Calculated properties

α-GeTe (R3m), Ba on Ge's site by HSE06 → distance from the Ba atom to its nearest neighbour, Te (charge 0) 3.25 Å, displacement of the Ba atom from the lattice site (charge 0) 0.29 Å